Computed values

Q: What does DFT-HSE06 give for Co3 Ni1 Ti4 in Amm2, orthorhombic (remark: doubtful: it includes the strain energy of another functional's geometry)?
A: The ΔH_mix relative to TiCo (Cmcm) and TiNi (Cmcm) is 34.25 meV per atom.